First-principles data

Q: What does TASK give for H interstitial near the interface between Al$_2$O$_3$ and In-terminated InAs(001) (4.5 Å into the amorphous Al2O3 from interface 2, the lower cation-terminated (001) face of InAs against Al2O3, bonded to 1 O at charge +1, bonded to 2 Al at charge -1) (remark: one site in one model; shallow levels aren't counted; includes a wider rearrangement of the stack)?
A: The stable charge across the gap of InAs is 1 e.

Task: estimate the HISS result for interstitial H near the interface of HfO2 on In-terminated InAs(001) (1.8 Å into the InAs from interface 1, the upper cation-terminated (001) face of InAs against HfO2, bonded to 1 O at charge +1, bonded to 1 In at charge -1) (remark: one site in one model; shallow levels aren't counted; its depth differs with its charge).
Answer: stable charge across the gap of InAs 1 e